Computed values

Ni at the Σ13 (510)[001] symmetric tilt grain boundary in bcc Mo, 0.76 nm² per solute atom
functional: GGA-PBEsol
remark: the same calculation in r2SCAN missed its lab check
lowest segregation energy, referenced to a substitutional site in bulk Mo (negative values favour segregation): -1.54 eV